When electrons as charge carriers in half-Heusler lithium zinc arsenide is calculated with r2SCAN + spin-orbit coupling, the absolute Seebeck coefficient S(T = 600 K) at doping level N = 1e+18 cm⁻³ is -339 μV/K, the absolute Seebeck coefficient S(T = 600 K) at doping level N = 1e+19 cm⁻³ is -197 μV/K and the absolute Seebeck coefficient S(T = 600 K) at doping level N = 1e+20 cm⁻³ is -132 μV/K. When holes in Cu2ZnSnS4 (I-42m) is calculated with HSE06 + spin-orbit coupling, the maximum PF/τ at 300 K is 15 ×10¹⁰ W/(m K² s), the maximum PF/τ at 600 K is 44 ×10¹⁰ W/(m K² s) and the maximum PF/τ at 900 K is 77 ×10¹⁰ W/(m K² s).